DFT results

At the vdW-DF-cx level, Li2PdH2 in I4/mmm, no. 139 shows a formation energy of -0.42 eV/atom.

At the r2SCAN meta-GGA level, CaZnGa in P-6m2 shows a formation energy of -0.47 eV/atom.

According to r2SCAN meta-GGA, lanthanum orthoantimonate in C2/c, no. 15 has a formation energy of -2.52 eV/atom.

In experiments on SnO2 (tetragonal, P42/mnm), the formation enthalpy is -577.6 kJ/mol (298.15 K). At the r²SCAN+rVV10 level, SnO2 in C2/m (no spin) shows a formation energy of -1.76 eV/atom.

At the r2SCAN meta-GGA level, Hf2SnB3 in P-6m2, no. 187 shows a formation energy of -0.83 eV/atom.

According to r2SCAN meta-GGA, SrAuSi in P-6m2, no. 187 has a formation energy of -0.71 eV/atom.

According to GGA-PBEsol, La3CuIn5 in P-62m, no. 189 has a formation energy of -0.50 eV/atom.

According to r2SCAN meta-GGA, 2H-copper scandium oxide has a formation energy of -2.58 eV/atom.